Computed values

Crystal; Symmetry; Case; Functional; Remark; Result
4H-SiC; P63mc; Mg on Si's site next to interstitial F, on the quasi-cubic site of Si, net spin 1 μB at charge 0 and 0 μB at charge -1; DFT (r2SCAN); this method missed its lab check; "transition level above valence band (0/-1) 0.81 eV; transition level below conduction band (0/-1) 1.79 eV"
an N vacancy with added Cl near the interface of Si3N4 on the polar faces of Al0.25Ga0.75N; -; 1.4 Å into the Al0.25Ga0.75N from interface 1, the metal face, (0001), of Al0.25Ga0.75N against Si3N4; hybrid DFT (HSE06); "one site in one model; not checked against measurements"; "passivation reaction energy (negative if exothermic) exchanging atoms with Cl2 molecules (Fermi level at mid-gap of Al0.25Ga0.75N) -0.91 eV; passivation reaction energy (negative if exothermic) from HCl, releasing 1/2 H2 (Fermi level at mid-gap of Al0.25Ga0.75N) 0.07 eV"
iodine loss from adsorbed SiICH2CHCH2 (SiICH2CHCH2* → SiCH2CHCH2* + I*) on the Ni/Si-terminated NiSi(010) slab with bulk axes b < a < c; -; -; rev-vdW-DF2; not checked against measurements; reaction energy (each species adsorbed separately) -0.05 eV
hexagonal La2O3; P-3m1; Co on La's site, charge +2, spin 3, about Cs symmetry, nucleus: La with 7 O at 2.32 to 2.77 Å, 3.38 Å from the atom with the most spin, mean of 2 alike; PBEsol on HSE06 geometries; "a lower, rearranged state exists; not a gapped ground state in this method"; net spin on the atom (in its Voronoi cell) 0.007 electrons
amorphous indium-zinc oxide (2:1 In:Zn); -; O atom (bonded to 2 In and 1 Zn at 1.99 to 2.09 Å), non-defective cell, melt-quench realization 7; HSE06 on r2SCAN geometries; "such values missed their lab check; a learned potential made the glass"; quadrupole coupling C_Q of ¹⁷O -3.10 MHz
BN; F-43m; nearest-neighbor C_{N}–S_{N} pair, charge +1, spin 1/2, about Cs symmetry, nucleus: B with 3 N at 1.54 to 1.55 Å and 1 C at 1.70 Å, 1.7 Å from the atom with the most spin; DD-PBE0 on HSE06 geometries; -; "isotropic ¹¹B hyperfine coupling a 23.3 MHz; axial ¹¹B hyperfine coupling b (A∥ = a + 2b) 14.3 MHz; quadrupole coupling eQVzz/h of ¹¹B 0.99 MHz; net spin on the atom (in its Voronoi cell) 0.123 electrons"
amorphous indium-zinc oxide (1:2 In:Zn); -; "O atom (bonded to 2 In and 2 Zn; 2.66 Å from the defect) at interstitial H (charge -1; as H on metal; nearest metals Zn at 1.8 Å, In at 2.0 Å, In at 2.1 Å, Zn at 2.9 Å and Zn at 2.9 Å)"; DFT (r2SCAN); "not checked against measurements; a learned potential made the glass; usually not the lowest form at this charge; includes a lasting rearrangement of the glass; without the cell's charged background, about 0.2 eV higher per unit of positive charge; with the core hole its sign may differ"; "initial-state O 1s binding-energy shift (relative to its element's mean in the defect-free film) -0.19 eV; initial-state O 1s binding-energy shift (relative to the same atom without the defect) -0.04 eV"
pristine copper (111) substrate; -; "N atom (in C2H6N; bonded to 2 C, and to 2 Cu of the surface) of the adsorbed product of the step Ta(NMe2)5 → Ta(NMe2)4* + NMe2*, coverage 1.14 × 10¹⁴ cm⁻²"; PBEsol ΔSCF on r2SCAN+rVV10 geometries; "its lab check passed, but had no case like this; the product may have lower forms; the hole is probably overscreened in this small cell"; core-level N 1s binding energy (from the Fermi level, calibrated to one measured line) 398.05 eV
bare m-HfO2(-111) surface; -; "surface Hf atom (bonded to 5 O, and to F of the adsorbate; 1.0 Å below the adsorbate-free surface's top heavy atom) beside the adsorbed product of the step WF5* → WF4* + F* (earlier: WF6 dissociates at its bond to F), coverage 0.76 × 10¹⁴ cm⁻²"; PBEsol ΔSCF on r2SCAN+rVV10 geometries; "its lab check passed, but had no case like this; its calibration, in a metal, may not carry over; the product may have lower forms; less sure for a transition metal in a compound"; core-level Hf 4f7/2 binding energy (from the vacuum level of the adsorbate-free surface, calibrated to one measured line) 21.68 eV
Co(CH2CHCH2)(CO)3 + (CH3)2NNH2 → Co(CH3N(CH3)NH)(CO)3 + CH3CHCH2 (protonolysis, gas phase); -; -; transition-state theory with Eckart tunneling on ωB97M-V//ωB97X-D3(BJ); this method missed its lab check on rates; "log10 of the reaction probability per collision (100 °C, high-pressure limit) -19.7; log10 of the reaction probability per collision (200 °C, high-pressure limit) -17.1; log10 of the reaction probability per collision (300 °C, high-pressure limit) -15.3; log10 of the reaction probability per collision (400 °C, high-pressure limit) -14.0"
*HfNF2 + *H → *HfNF + *HF on the mixed Hf/N-terminated HfN(100) surface; -; -; harmonic transition-state theory on optB88-vdW//rev-vdW-DF2; "the same calculation in rev-vdW-DF2 missed its lab check on barriers; freeing the products takes more than this barrier; the path's real top is probably higher; a lower minimum lies just before the saddle; only an estimate, as no saddle converged; a reactant or product has no intact minimum"; "log10 of the forward rate constant in s⁻¹ (200 °C, per site at unit coverages) -16.0; log10 of the forward rate constant in s⁻¹ (300 °C, per site at unit coverages) -10.8; log10 of the forward rate constant in s⁻¹ (400 °C, per site at unit coverages) -7.1"
the first intermediate in the aqueous cleavage of the Ge-Ge bond of Ge(GeH3)(OH)2-GeH3 (a cluster model of germanium) by HF; -; "6 further explicit waters, etchant at 1 mol/L, associative path; at this point: adduct"; B3LYP-D4/C-PCM; -; "Ge-Ge distance (bond to the leaving group) 2.439 Å; Ge-F distance (new bond) 2.115 Å; angle between the new bond and the bond to the leaving group 83 degrees"
Cl/ZrN(100) with 4.8 Cl atoms nm⁻² adsorbed on the originally clean surface; -; reaction HCl(g) → Cl(surface) + 1/2 H2(g), periodic surface cell, 0.84 nm² in area; r2SCAN+rVV10; not checked against measurements; mean reaction energy (from zero up to this coverage) -2.34 eV
second intermediate in the aqueous cleavage of the Si-H bond of SiH(NH2)2-H (a cluster model of hydrogen-rich nitride or polysilazane) by HF; -; "3 further explicit waters, etchant at 1 mol/L, associative path; at this point: adduct"; ωB97M-V/SMD//B3LYP-D4; -; "Si-H Wiberg bond order (bond to the leaving group) 0.76; intrinsic atomic orbital charge on the central Si 1.34 e; intrinsic atomic orbital charge on the leaving H -0.30 e"
β-Si3N4 (0001) with surface densities of 6.0 nm⁻² for NH2 and 6.0 nm⁻² for NH; -; "N atom (in H5N2Si; bonded to 2 H and N) of the adsorbed product of the step N-SiH2Cl* + N2H4 → N-SiH2(NHNH2)* + HCl (earlier: SiH2Cl2 binds at N-H and loses Cl as HCl), coverage 0.67 × 10¹⁴ cm⁻²"; r2SCAN ΔSCF on r2SCAN+rVV10 geometries; "its lab check passed, but had no case like this; the product may have lower forms"; "core-level N 1s binding energy (from the vacuum level of the adsorbate-free surface, calibrated to one measured line) 404.16 eV; core-level N 1s binding-energy shift (relative to the substrate's own line) 3.74 eV; initial-state part of the N 1s shift (relative to the substrate's own line) 2.25 eV; final-state (screening) part of the N 1s shift (relative to the substrate's own line) 1.49 eV"
low-density a-InGaZnO4 (ρ = 4.75 g/cm³); -; "metal with a share of the trapped electrons at interstitial H (charge -1; with two electrons trapped on metals)"; LAK ΔSCF on r2SCAN geometries; "not checked against measurements; a learned potential made the glass; some sites may ionize in a larger cell; some sites include a lasting rearrangement of the glass; most sites are probably less stable than at charge +1"; scatter (1σ) of the core-level In 3d binding-energy shift (over 33 sites where that is In) 0.32 eV